DFT results

crystal; system; functional; remark; result
SiHCl2 adsorbed on Ni/Si-terminated NiSi(111) precovered with 1.9 (EtCp) per nm²; slab area 1.54 × 10⁻¹⁴ cm² per cell; rev-vdW-DF2; -; "net atoms-in-molecules (AIM) charge of the adsorbate -0.35 e; ΔΦ (after minus before adsorption) 0.29 eV; highest unscaled harmonic adsorbate frequency ω_max 2132 cm⁻¹"
otherwise H-covered Si(110); band of the Ge-H stretch of GeH bonded to Ge and two Si (one mode per cell) at the reacting site after the step GeH4(g) → GeH3* + H* (at two bonded surface atoms (bare Ge and bare Ge)), 1.3 nm² cell; rev-vdW-DF2; "not checked against measurements; the product may have lower forms"; surface-normal component of the infrared intensity per cell 10 km/mol